DFT results

SiMe3(OMe) adsorbed on diamond(100)-(2×1), with one H on each dimer atom (molecularly adsorbed at 0.99 per nm²) was studied in r2SCAN+rVV10, where its shortest nonbonded distance from adsorbate C to surface H equals 2.71 Å.
An O atom (bonded to 4 In; to 3 In without the defect; 3.19 Å from the defect) at interstitial H (charge -1; as a hydroxyl; nearest metals Ga at 2.4 Å, In at 2.5 Å, In at 2.7 Å, In at 2.9 Å and In at 3.1 Å) in a-InGaZnO4 was studied in LAK on r2SCAN geometries (remark: such values missed their lab check; a learned potential made the glass; metals trap two of the electrons, and in HSE06 such forms are almost never as stable as charge +1; includes a lasting rearrangement of the glass), where its quadrupole coupling C_Q of ¹⁷O equals 3.57 MHz.
An O atom (bonded to 1 In, 1 Ga and 1 Zn; 1.85 Å from the defect) at interstitial H (charge -1; as a hydroxyl; nearest metals Ga at 2.4 Å, In at 2.7 Å, In at 2.8 Å, Zn at 3.0 Å and In at 3.0 Å) in amorphous In-Ga-Zn oxide (In:Ga:Zn = 1:1:2) was studied in HSE06 on r2SCAN geometries (remark: such values missed their lab check; a learned potential made the glass; it may ionize in a larger cell; metals trap two of the electrons, and in HSE06 such forms are almost never as stable as charge +1; includes a lasting rearrangement of the glass), where its quadrupole coupling C_Q of ¹⁷O equals 3.80 MHz.
an isolated Cu adatom on Ta(110) with 25% In in the top layer was studied in r2SCAN+rVV10 (remark: not checked against measurements; the added element's arrangement is assumed), where its hopping diffusion barrier in the easiest direction equals 0.767 eV.
Within DFT-HSE06, absorbed moisture (a single H2O, molecular or as two -OH groups) in amorphous indium-gallium-zinc oxide with a metal atom ratio of 10:1:1 (at a site beside a void where it rests at charge 0 as two hydroxyls, with O bonded to In at 2.24 Å, In at 2.24 Å, In at 2.25 Å, and O bonded to Zn at 1.95 Å, In at 2.15 Å) (remark: a learned potential made the glass; not checked against measurements, and a related check on crystals missed; one site in one model) is found to have an energy as two hydroxyls less that as the whole molecule of -0.32 eV.
The C_Al–V_Al center in alpha-aluminium oxide (charge +3, spin 5/2, about C1 symmetry, nucleus: O with 3 Al at 1.89 to 2.00 Å, with the most spin, mean of 3 alike) was studied in DFT-HSE06, where its isotropic ¹⁷O hyperfine coupling a equals -11.0 MHz, its axial ¹⁷O hyperfine coupling b (A∥ = a + 2b) equals -24.0 MHz, its quadrupole coupling eQVzz/h of ¹⁷O equals -12.3 MHz, its field-gradient asymmetry η equals 0.13, its net spin on the atom (in its Voronoi cell) equals 0.792 electrons and its net s spin on the atom (in its PAW sphere) equals 0.013 electrons.
Within PBE0-D3(BJ), the gas-phase reaction LaCp2Br → LaCp2 + Br is found to have a La-Br distance to the leaving ligand in the reactant of 2.802 Å, a total Wiberg-Mayer bond order to the leaving ligand of 0.91, a relaxed force constant of the bond that breaks of 116 N/m, a Bader charge on the leaving ligand in the reactant of -0.74 e and an electronic dissociation energy to unrelaxed fragments of 477 kJ/mol.
Within DFT-HSE06, an O atom (bonded to 1 Ga at 1.83 Å and 3 Zn at 2.02 to 2.27 Å; 6.9 Å into the amorphous InGaZnO4 from the interface) in a stack of all-amorphous SiO2-on-InGaZnO4 stack (remark: one small model of the interface) is found to have an intrinsic-atomic-orbital (IAO) charge of O (ground state) of -1.12 e.
The point defect Nb_Hf in monoclinic hafnium dioxide (space group P2_1/c) (q = +1, defect density 1×10²⁰ cm⁻³, without phonon-carrier scattering, orientational average) was studied in r2SCAN + T-matrix and Boltzmann transport (remark: this method missed its lab check on dopants that give free carriers; the defect's scattering is probably a little low; the host's anharmonic force constants fit less well than usual), where its lattice thermal conductivity at 200 K equals 19.9 W/(m K), its lattice thermal conductivity at 400 K equals 9.18 W/(m K) and its lattice thermal conductivity at 600 K equals 6.18 W/(m K).
a freestanding Hf0.5Zr0.5O2 membrane with (100) faces and 7 cation layers, derived from the antipolar orthorhombic Pbca polymorph (indices based on a 10.0 × 5.2 × 5.1 Å unit cell, layered Hf/Zr ordering, bare surfaces) was studied in PBEsol on r2SCAN+rVV10 geometries (remark: not checked against measurements), where its surface energy (mean of both faces) equals 1.9 J/m2, its energy relative to the bulk monoclinic (P21/c) phase equals 498.4 meV per cation, its energy of the crystal that it was cut from relative to the bulk monoclinic (P21/c) phase equals 40.9 meV per cation and its magnitude of the difference between its faces' vacuum levels equals 0.17 eV.
Within PBEsol on r2SCAN geometries, the twin-like I3 (T2) stacking fault on (0001) planes in BN (boron nitride) (space group P6_3mc) (remark: not checked against measurements) is found to have a fault energy of -231 mJ/m².
Within HSE06 on r2SCAN geometries, an In atom (bonded to 5 O; to 6 O without the defect; 3.90 Å from the defect) at interstitial H (charge -1; as H on metal; nearest metals In at 1.8 Å, In at 1.9 Å, Zn at 2.9 Å, In at 3.0 Å and Zn at 3.4 Å) in amorphous In-Zn mixed oxide with a molar In-to-Zn ratio of 2:1 (remark: such values missed their lab check, which had only other elements; a learned potential made the glass; usually not the lowest form at this charge) is found to have a quadrupole coupling C_Q of ¹¹⁵In of 317 MHz.